Computed values

compound  symmetry  system  functional  energy of formation [eV per atom]  observed
tetragonal Au7Cu  I4/mmm, No. 139  -  DFT-r2SCAN  0.0  -
tetragonal Ga2Os5Si6  I4122, No. 98  -  r2SCAN+rVV10  -0.4  -
tetragonal Nb5Cs2O8  P4/mmm, No. 123  -  DFT-r2SCAN  -2.3  -
rock-salt hafnium mononitride  -  ISPIN = 1  DFT-r2SCAN  -1.9  HfN (B1, Fm-3m): formation enthalpy -88.2 kcal/mol (298 K)